Calculated properties

## P63/mmc GaS(0001) on P-3m1 CaMg2N2(0001)
r2SCAN+rVV10 with HSE06 band edges results
valence offset (film less substrate): -1.63 eV
conduction offset (film less substrate): -2.66 eV

## Ar(111) (Fm3̄m) grown on CaGa₄O₇(100) (C2/c)
r2SCAN+rVV10 results
work of separation: 0.185 J/m²
shortest distance across: 3.15 Å
interface dipole: -0.311 eV

## P-62m TaN(10-10) on Fddd Ag2SeO4(001)
r2SCAN+rVV10 with HSE06 band edges results
remark: this method failed a lab check: a barrier's change between two metals on one substrate
electron barrier: -0.0576 eV
hole barrier: 2.09 eV

## SrTe(100) (Fm3̄m) grown on Ba₂ZnAs₂(010) (Ibam)
r2SCAN+rVV10 results
work of separation: 0.774 J/m²
shortest distance across: 3.36 Å
interface dipole: 0.834 eV

## Ga₂SrAs₂O₇(0001) slab (space group R32, no. 155)
r2SCAN results
ionization potential: 4.45 eV

## Cu₂HgGeS₄(110) (I4̄2m)/Sc₂S₃(001) (Fddd) heterojunction
r2SCAN+rVV10 with HSE06 band edges results
valence offset (film less substrate): 0.105 eV
conduction offset (film less substrate): -0.743 eV

## Si₃N₄(101̄0) (P6₃/m)/GeO₂(100) (P4₂/mnm) heterojunction, coincidence cell 2
r2SCAN+rVV10 with HSE06 band edges results
valence offset (film less substrate): 3.28 eV
conduction offset (film less substrate): 5.32 eV

## SrZrO₃(010) (Pnma) grown on Ge(100) (Fd3̄m)
r2SCAN+rVV10 results
work of separation: 1.17 J/m²
shortest distance across: 1.86 Å
interface dipole: -1.05 eV

## BaTiO₃(110) (P4mm)/CdP₂(100) (Pna2₁) heterojunction
r2SCAN+rVV10 with HSE06 band edges results
valence offset (film less substrate): -2.46 eV
conduction offset (film less substrate): -1.29 eV

## Au(111) (Fm3̄m) grown on BN(110) (F4̄3m)
r2SCAN+rVV10 results
shortest distance across: 2.78 Å
interface dipole: 0.869 eV

## Nb₂O₅(100) (C2/c) grown on Na₃P(0001) (P6₃/mmc)
r2SCAN+rVV10 results
work of separation: 0.783 J/m²
shortest distance across: 2.32 Å
interface dipole: 1.78 eV

## Cmcm VB(111) on I4/mmm Ba4As2O(001)
r2SCAN+rVV10 results
shortest distance across: 2.12 Å
interface dipole: 2.65 eV

## Sr(001)/TiC(001)
r2SCAN+rVV10 results
work of separation: 1.28 J/m²
work of adhesion (at most twice the metal's surface energy): 0.837 J/m²
contact angle: 0 degrees
spacing: 2.58 Å

## LiO(0001) (P6₃/mmc) grown on WS₂(0001) (P6₃/mmc)
r2SCAN+rVV10 results
work of separation: 0.395 J/m²
shortest distance across: 2.81 Å
interface dipole: -0.861 eV

## junction between InGaAs (In content 12.5%) and Al₀.₇₅Ga₀.₂₅As₀.₃₇₅P₀.₆₂₅ grown on GaAs(001)
HSE06 with spin–orbit coupling results
electron barrier from the first layer into the second: 0.110 eV
hole barrier from the first layer into the second: 0.673 eV
calculated first layer's gap: 1.09 eV
calculated second layer's gap: 1.87 eV

## Fd-3m MgSc2S4(100) on I-4 ZnGa2S4(100)
r2SCAN+rVV10 results
work of separation: 1.53 J/m²
shortest distance across: 2.22 Å
interface dipole: 0.166 eV

## junction between YScO₃ and LaScO₃ grown on BiScO₃(001)
a dielectric-dependent hybrid with spin–orbit coupling results
remark: this method failed a lab check: barrier for electrons
electron barrier from the first layer into the second: -0.284 eV

## osbornite (titanium(III) nitride)
r2SCAN+rVV10 results
work of adhesion to sapphire(0001) by r2SCAN+rVV10: 1.15 J/m²

## R-3c LaAlO3(01-12) on P-3m1 BaMg2P2(0001)
r2SCAN+rVV10 results
shortest distance across: 1.92 Å

## Pt₂B(0001) (P6₃/mmc) on Sm₂O₂Se(011̄1) (P3̄m1)
r2SCAN+rVV10 with HSE06 band edges results
remark: this method failed a lab check: a barrier's change between two metals on one substrate; 4f levels left out
electron barrier: 1.68 eV
hole barrier: 1.29 eV

## SiGe(110) (F4̄3m)/CuInO₂(112̄0) (R3̄m) heterojunction
r2SCAN+rVV10 with HSE06 band edges results
valence offset (film less substrate): 1.00 eV
conduction offset (film less substrate): 0.323 eV

## Re(0001) on Sr-ended SrHfO3(101) (orthorhombic perovskite structure)
r2SCAN+rVV10 results
remark: this method failed a lab check: a work of adhesion's change between two substrates
work of separation: 1.20 J/m²
work of adhesion (at most twice the metal's surface energy): 1.20 J/m²
contact angle: 129 degrees

## Mo₅Si₃(100) (I4/mcm) grown on Cu(100) (Fm3̄m), coincidence cell 3
r2SCAN+rVV10 results
work of separation: 3.73 J/m²
shortest distance across: 2.29 Å
contact potential: -0.107 eV

## Ru₂Si(100) (Pnma) grown on CaZn₂As₂(0001) (P3̄m1)
r2SCAN+rVV10 results
shortest distance across: 2.43 Å
interface dipole: 0.224 eV

## R-3m CsICl2(11-20) on Fd-3m Si(100), fit 3
r2SCAN+rVV10 with HSE06 band edges results
valence offset (film less substrate): -0.752 eV
conduction offset (film less substrate): 1.34 eV

## C(0001) (P6₃/mmc) grown on Ca₃VN₃(010) (Cmcm)
r2SCAN+rVV10 results
shortest distance across: 3.02 Å
interface dipole: 2.02 eV

## Sn(110) (I4₁/amd) grown on NbSb₂(201̄) (C2/m), coincidence cell 2
r2SCAN+rVV10 results
work of separation: 1.23 J/m²
shortest distance across: 2.85 Å
contact potential: -0.296 eV

## I4/m Ti4O5(001) on Pm-3m BaMoO3(100)
r2SCAN+rVV10 results
work of separation: 3.54 J/m²
shortest distance across: 1.92 Å
contact potential: -1.21 eV

## LaOCl on BiOBr
r2SCAN+rVV10 with HSE06 band edges results
remark: this method failed a lab check: barrier for holes
hole barrier from the lower sheet into the upper: 0.125 eV

## Sc-Mg-Ga compound Sc₂MgGa₂ (space group P4/mbm, no. 127), (201) surface
r2SCAN results
work function: 4.03 eV

## BaZnO₂(011̄2) (P3₁21) grown on BaTiO₃(110) (P4mm)
r2SCAN+rVV10 results
work of separation: 2.24 J/m²
shortest distance across: 1.92 Å
interface dipole: -0.691 eV

## AlInN₂(100) (Pmc2₁) [wurtzite (11-20)]/TiO₂(101) (I4₁/amd) heterojunction
r2SCAN+rVV10 with HSE06 band edges results
valence offset (film less substrate): 2.28 eV
conduction offset (film less substrate): 1.20 eV